Computed values

With rSCAN, we obtain for BaSrTi2O6 (BST 50/50) (space group Amm2, orthorhombic) a theoretical band gap of 2.22 eV. In the lab, Ba0.5Sr0.5TiO3 (alloy, Pm-3m) shows an optical gap of 3.05 eV (film, spin-coated at 5500 rpm on Si(100), annealed 850 C, reflectance Tauc plot).

Calculations on rutile-type magnesium difluoride (ε_biax = -1.6% in the (001) plane) with GGA-PBE yield a strain normal to the (001) plane of 1.036 %.

With GGA-PBE, we obtain for Na3NbO8 (space group I-42m, tetragonal) (under biaxial strain of +2% in the (001) plane, other dimensions fixed) an energy relative to the unstrained cell of 3.716 meV/atom and a mean in-plane stress, positive in tension of 2.409 GPa.

With r²SCAN, we obtain for spinel dicadmium stannate a shear modulus (Hill average) of 40.70 GPa, a Young's modulus (Hill average) of 111.8 GPa, an elastic constant C11 of 191.2 GPa, an elastic constant C12 of 125.2 GPa and an elastic constant C44 of 46.82 GPa.

Calculations on Na2TaNbO6 (space group R3, rhombohedral) with GGA-PBE yield a theoretical smallest direct gap of 2.661 eV.

Calculations on monoclinic barium bismuth oxide (space group C2/m, monoclinic) with vdW-DF2 yield a density of states within about 0.2 eV of the Fermi level of 0.136 states/eV per atom.

Calculations on MoWO5 (space group I4mm, tetragonal) (at the lattice parameters of HfWO5) with GGA-PBE yield a mean distance to the nearest neighbour of 1.928 Å and a mean distance from the Mo site to its 5 nearest neighbours of 1.955 Å.

Calculations on La2NiSiO6 (space group P4/mmm) with SevenNet-0 (machine-learned potential) (remark: without LO-TO splitting) yield a highest zone-center phonon of 828 cm-1.

Calculations on InPb4Te5 (space group I4/mmm, tetragonal) (under uniaxial strain of -1% in the [100] direction) with r²SCAN (remark: doubtful: the k-mesh, or the interpolation on it, may be too coarse) yield a density of states within about 0.2 eV of the Fermi level of 0.144 states/eV per atom.

With revPBE+D3(BJ), we obtain for LiBiO2 (space group R-3m, rhombohedral) a hole mass (harmonic mean over directions) of 1.158 m_e.

With PBE+D4, we obtain for In3PAsSb (space group Cm, monoclinic) a formation energy of -0.13 eV/atom.

With PBE+D3(BJ), we obtain for Ba3Sn2 (space group P43212, tetragonal) (under uniaxial strain of -1% in the [001] direction) (remark: doubtful: the k-points may have missed a band edge, or a crossing of bands) a theoretical band gap of 0.47 eV.